an N vacancy near the interface of Al2O3 on Al0.25Ga0.75N(0001), 4.0 Å into the Al0.25Ga0.75N from interface 1, the Ga face, (0001), of Al0.25Ga0.75N against Al2O3, at a site bonded to 2 Al + 2 Ga
functional: HISS
remark: one site in one model; the same calculation in HSE06 missed its lab check
defect transition level (+3/+1) above E$_V$ of Al$_{0.25}$Ga$_{0.75}$N: 1.04 eV
defect transition level (+1/0) above E$_V$ of Al$_{0.25}$Ga$_{0.75}$N: 3.86 eV
defect transition level (0/-1) above E$_V$ of Al$_{0.25}$Ga$_{0.75}$N: 4.12 eV

N vacancy in the near-interface region of Si$_3$N$_4$ on polar-face Al$_{0.25}$Ga$_{0.75}$N, 0.8 Å into the Al0.25Ga0.75N from interface 2, the N face, (000-1), of Al0.25Ga0.75N against Si3N4, at a site bonded to 3 Ga + 1 Si
functional: TASK
remark: one site in one model; the same calculation in HSE06 missed its lab check
defect transition level (+3/+1) above E$_V$ of Al$_{0.25}$Ga$_{0.75}$N: 0.23 eV
defect transition level (+1/0) above E$_V$ of Al$_{0.25}$Ga$_{0.75}$N: 2.50 eV
defect transition level (0/-1) above E$_V$ of Al$_{0.25}$Ga$_{0.75}$N: 2.65 eV